{"formula": "TiTaAl6", "sg": "#65", "case": "magnesium at the titanium position (Mg_Ti), site fraction 1/4", "xc": "PET-MAD-S 1.6 (machine-learned potential)", "substitution energy E_sub [eV]": 2.37}